First-principles data

| compound | symmetry | case | theory | remark | result |
|---|---|---|---|---|---|
| ordered AlSb0.75As0.25 | P-43m | point defect Si_i, chemically ordered alloy | r2SCAN+rVV10 with HSE06 band edges | a lower state may be missing; spin-orbit coupling matters here, and is left out | transition level above valence band (+2/0) 1.02 eV; transition level below conduction band (+2/0) 0.41 eV |
| monoclinic ZrO2 | P21/c | Mn on Zr's site, charge -1, spin 2, about C1 symmetry, nucleus: O with 3 Zr at 2.09 to 2.19 Å and 1 Mn at 2.28 Å, 2.28 Å from the atom with the most spin | PBEsol on HSE06 geometries | - | isotropic ¹⁷O hyperfine coupling a -11.5 MHz; axial ¹⁷O hyperfine coupling b (A∥ = a + 2b) -1.75 MHz; quadrupole coupling eQVzz/h of ¹⁷O -1.12 MHz; net spin on the atom (in its Voronoi cell) 0.055 electrons |
| 4H-carborundum | P63mc | point defect Se_C, 4H polytype, charge +1, spin 1/2, on the hexagonal site of C, about Cs symmetry, nucleus: C with 4 Si at 1.87 to 1.89 Å, 3.17 Å from the atom with the most spin | DD-PBE0 on HSE06 geometries | - | net spin on the atom (in its Voronoi cell) 0.022 electrons |
| diamond cubic Si | Fd-3m | Au on Si's site next to interstitial Cr, charge -1, spin 2, about Cs symmetry, nucleus: Cr with 9 Si at 2.48 to 2.80 Å and 1 Au at 2.59 Å, part of the defect and with the most spin | HSE06 | not checked against measurements; sensitive to the k-mesh; rough, as it's sensitive to the k-mesh; the sign means little, as η is near 1 | quadrupole coupling eQVzz/h of ⁵³Cr -9.53 MHz; field-gradient asymmetry η 0.99 |
| single Au adatom on 1.5% biaxially tensile-strained Ti(0001) | - | - | transition-state theory on PBEsol | not checked against measurements | rate per path of hopping in the easiest direction (25 °C) 2.2e+10 s⁻¹; rate per path of hopping in the easiest direction (100 °C) 5.1e+10 s⁻¹ |
| a-InGaZnO (In:Ga:Zn = 2:3:1) | - | H atom (neighbours Ga at 1.52 Å (which has 3 O), In at 2.14 Å (5 O); nearest O at 2.40 and 2.44 Å; H at 2.24 Å) at an O vacancy holding two H (charge 0; as two H on metals; the missing O was bonded to 2 In and 2 Ga; nearest metals Ga at 2.2 Å, In at 2.3 Å, In at 2.4 Å, Ga at 2.5 Å and In at 3.4 Å) | r2SCAN | such values missed their lab check, which had only other elements; a learned potential made the glass | quadrupole coupling C_Q of ²H 0.108 MHz; field-gradient asymmetry η 0.06 |
| α-cristobalite SiO2(101) surface with 4.9 single silanol groups per nm² | - | N atom (in C5H12CuNO; bonded to 3 C and Cu) of the adsorbed product of the step O-H* + Cu(dmap)2 → O-Cu(dmap)* + Hdmap (dmap = 1-dimethylamino-2-propoxo), adsorbed at an areal density of 0.61/nm² | HSE06 ΔSCF on r2SCAN+rVV10 geometries | not checked against measurements; the product may have lower forms | core-level N 1s binding-energy shift (relative to N bonded to 3 H in gaseous NH3) 0.87 eV |
| hexagonal La2O3 | P-3m1 | N on O's site next to Si on La's site, charge -1, spin 1/2, on the O site with 4 La at a mean 2.39 Å, about C1 symmetry, nucleus: La with 7 O at 2.32 to 2.74 Å, 6.71 Å from the atom with the most spin | DD-PBE0 on HSE06 geometries | this charge is never the stable one; the cell is far too small for this state; the isotropic part lacks core polarization | isotropic ¹³⁹La hyperfine coupling a 23.6 MHz; axial ¹³⁹La hyperfine coupling b (A∥ = a + 2b) -0.39 MHz |
| interstitial C at an asymmetric Σ75 (3 -4 0)/(2 -11 10) GB in fcc Ir, 52.2° | - | site at rank 51 of 160 in descending stability according to a machine-learned interatomic potential, solute atoms per area 0.9 nm⁻² | PBEsol with spin–orbit coupling + Landauer transport | the same calculation in r2SCAN missed its lab check on pure metals' clean boundaries | specific resistance added to the clean boundary's 0.008 fΩ m²; specific resistance 0.620 fΩ m²; mean electron reflection probability (incident from the (3 -4 0) grain) 54.8 %; mean electron reflection probability (incident from the (2 -11 10) grain) 54.2 %; Landauer conductance per area 0.8798 ×10¹⁵ S/m² |
| interstitial oxygen near the interface between amorphous HfO2 and monolayer MoS2 | - | 0.1 Å into the monolayer MoS2 from interface 2, bonded to 3 Hf at charge +2, bonded to 3 Hf at charge -2 | HSE06+D3(BJ) | one site in one model; includes a wider rearrangement of the stack; the defect moves or rebonds away from this site; its depth differs with its charge; this method missed its lab check | effective correlation energy U (charge 0) 2.66 eV; effective correlation energy U (charge -1) -1.64 eV |
| m-phase ZrO2 (P21/c) containing scandium at 6.25% and vanadium at 6.25% of all cations | - | stress-free, Zr28Sc2V2O64 SQS supercell, one configuration | LDA | not checked against measurements | energy relative to the polar Pca21 phase -37.0 meV per formula unit |
| otherwise clean Ge(001)-(2×1) surface | - | reaction SnH2* → Sn* + H2(g) (elimination from an adsorbed fragment; the group's H leaves with one of its own H atoms) bridging neighbouring atoms of two dimers in one row (Ge and Ge), periodic surface cell, 2.56 nm² | transition-state theory on HSE06-D3(BJ)//r2SCAN+rVV10 | not checked against measurements; a state with two lone dangling bonds may have a lower, spin-polarized form; the surface rearranged as it relaxed | log10 of the rate constant of crossing the barrier in s⁻¹ (300 °C) 5.3; log10 of the rate constant of crossing the barrier in s⁻¹ (400 °C) 6.4; log10 of the rate constant of crossing the barrier in s⁻¹ (500 °C) 7.3 |
| H2 dissociation (H2* → 2 H*) on Mo(321) with 2.7 preadsorbed CH2CHCH2 per nm² | - | cell cross-section 1.11 nm^2 | RPBE//rev-vdW-DF2 | - | activation barrier from the adsorbed reactant 0.08 eV; reverse activation barrier from the separately adsorbed products 1.19 eV; energy of the transition state relative to the gas-phase reactant 0.04 eV; energy of the transition state less that on the clean surface, both relative to the gas 0.28 eV |
| a-InGaO (In:Ga = 1:5) | - | In atom (bonded to 6 O; 3.61 Å from the defect) at interstitial H (charge -1; as H on metal; nearest metals In at 1.7 Å, Ga at 2.3 Å, Ga at 2.7 Å, Ga at 2.9 Å and Ga at 3.0 Å) | HSE06 on r2SCAN geometries | such values missed their lab check, which had only other elements; a learned potential made the glass; usually not the lowest form at this charge; includes a lasting rearrangement of the glass | quadrupole coupling C_Q of ¹¹⁵In -161 MHz |
| a-GaZnO (Ga:Zn = 5:1) | - | Ga atom (bonded to 5 O; to 4 O without the defect; 2.27 Å from the defect) at interstitial H (charge -1; as a hydroxyl; nearest metals Ga at 2.3 Å, Zn at 2.4 Å, Ga at 2.6 Å, Ga at 3.1 Å and Zn at 3.2 Å) | r2SCAN | such values missed their lab check; a learned potential made the glass; metals trap two of the electrons | quadrupole coupling C_Q of ⁷¹Ga 8.9 MHz; field-gradient asymmetry η 0.30 |
| α-aluminium oxide | R-3c | nearest-neighbor Mg_Al–Zn_Al pair, charge +1, spin 3/2, about C1 symmetry, nucleus: Mg with 6 O at 1.93 to 2.33 Å, part of the defect, 2.33 Å from the atom with the most spin | HSE06 | - | quadrupole coupling eQVzz/h of ²⁵Mg 12.3 MHz; field-gradient asymmetry η 0.11; net spin on the atom (in its Voronoi cell) 0.005 electrons; net s spin on the atom (in its PAW sphere) -0.001 electrons; net d spin on the atom (in its PAW sphere) 0.002 electrons |
| a 5-layer stack of WSe2 in AbA CaC BcB CaC AbA stacking | - | sites lettered from the bottom, anions in capitals | optB86b-vdW | not checked against measurements; sensitive to the choice of valence shells | interlayer binding energy (per interface) 24.83 meV/Å² |
| gallium(III) phosphide (GaP) | P63mc | (10-10) cleavage, WZ, layer spacing at cut 2.22 Å, both faces Ga–P terminated | r2SCAN | - | rigid separation energy (at a rigid opening of 0.15 Å) 0.088 J/m²; rigid separation energy (at a rigid opening of 0.3 Å) 0.292 J/m²; rigid separation energy (at a rigid opening of 0.45 Å) 0.553 J/m²; rigid separation energy (at a rigid opening of 0.55 Å) 0.738 J/m²; rigid separation energy (at a rigid opening of 0.6 Å) 0.832 J/m²; rigid separation energy (at a rigid opening of 0.8 Å) 1.190 J/m² |
| transition state 2 of the aqueous-phase Si(OH)2F-OSiH3 + HF reaction (Si–O scission, cluster model of SiO2) | - | 4 further explicit waters, etchant at 1 mol/L, associative path; at this point: H transfer | B3LYP-D4/C-PCM | - | Si-O distance (bond to the leaving group) 1.841 Å; magnitude of the imaginary frequency 505 cm-1 |
| pre-reactive complex in the gas-phase reaction of ZrF4 with (CH3)3CNH2 forming Zr((CH3)3CNH)F3 and HF | - | multiplicity = 1 | ωB97X-D3(BJ) | - | Zr-F distance (bond that the reaction breaks) 1.93 Å; Zr-F Mayer bond order (bond that the reaction breaks) 0.86; H-N distance (bond that the reaction breaks) 1.02 Å; H-N Mayer bond order (bond that the reaction breaks) 0.95; Zr-N distance (bond that the reaction forms) 2.44 Å; Zr-N Mayer bond order (bond that the reaction forms) 0.31 |
| ferroelectric orthorhombic HfO2 (space group Pca21) with 3.12% of the anion sites occupied by N and 3.12% by F | - | mechanically free, Hf32O60N2F2 cell, lowest of the unconstrained pathways found for reversing the polarization of 32 formula units | r2SCAN | not checked against measurements | switching barrier 66.2 meV per formula unit |
| tantalum metal (Ta) | Im-3m | one sulfur atom captured by a single vacancy, S coordinated by 5 Ta | PBEsol on rescaled r2SCAN geometries | not checked against measurements | binding energy of interstitial S to the vacancy (positive if they attract, without zero-point energy) 2.92 eV; binding energy of interstitial S to the vacancy (positive if they attract, with zero-point energy from r2SCAN) 2.96 eV |
| diamond (carbon) | - | nearest-neighbor Be_C–O_C pair, charge +1, spin 1/2, about Cs symmetry, nucleus: C with 4 C at 1.53 to 1.55 Å, 4.02 Å from the atom with the most spin, mean of 2 alike | r2SCAN on HSE06 geometries | in a test radical the isotropic part was over 25% off the all-electron value | isotropic ¹³C hyperfine coupling a 7.36 MHz; axial ¹³C hyperfine coupling b (A∥ = a + 2b) 3.64 MHz |
| a single In adatom on bare TaC(100) | - | - | rev-vdW-DF2 | the same calculation in r2SCAN+rVV10 missed its lab check on metal adatoms | adsorption energy from the free atom (negative if bound) -2.278 eV |